Calculated properties

At the PBE level, a substitutional Au impurity at the Zn site in Cu$_4$Zn [I4/m] (16.7% Au) shows an average DOS within approximately ±0.4 eV of the Fermi level of 0.313 states/eV per atom. At the LDA level, a neutral Ga antisite on the Te site (next to 3 Ga) in ordered In$_{0.25}$Ga$_{0.75}$Te$_{0.5}$Se$_{0.5}$ [P3m1] (32-atom cell) (remark: doubtful: the moment doesn't fit the electron count, so bands are partly filled on this k-mesh) shows a total spin magnetic moment of the cell of 0.609 Bohr magnetons and a max. atomic spin moment m$_s$ of 0.084 Bohr magnetons.